First-principles data

With LDA, we obtain for a (110)-oriented surface of VFeSb (space group F4̄3m) (film thickness 8.2 Å) a work function Φ of 4.6 eV.

With LDA, we obtain for a (001)-oriented surface of Sc₂AlN₃ (space group Immm) (film thickness 4.6 Å) a work function Φ of 3.5 eV.

With r2SCAN, we obtain for the (100) surface of FeAs2 (space group Pnnm) (13.1 Å film) a work function Φ of 4.9 eV.

Calculations on a (112̄0)-oriented surface of NbMoN₂ (space group P6̄m2) (film thickness 8.7 Å) with PBEsol yield a work function Φ of 4.2 eV.

With PBEsol, we obtain for a (001)-oriented surface of AuCu₂Sn (space group Cmcm) (film thickness 6.6 Å) a work function Φ of 4.6 eV.

With PBE, we obtain for a (110)-oriented surface of K₂TlIn (space group F4̄3m) (film thickness 5.8 Å) a work function Φ of 2.0 eV.

Calculations on the (110) surface of TlBi (space group F-43m) (14.5 Å film) with PBEsol+D3 yield a work function Φ of 4.1 eV.

Calculations on a (100) film of TiIrSi₂ (≈8-Å-thick layer, indices in the ordered crystal's lattice basis) with PBEsol yield a work function Φ of 4.8 eV.